When a Cd substitutional on Ga (Cd(Ga)) in gallium nitride (charge state -1) is calculated with DFT (PBEsol), the distance from Cd to N (the 3 nearest N) is 2.16 Å, the stretching force constant between Cd and N (the 3 nearest N) is 7.5 eV/Å², the distance from Cd to N (the 4th nearest N) is 2.17 Å and the stretching force constant between Cd and N (the 4th nearest N) is 7.0 eV/Å².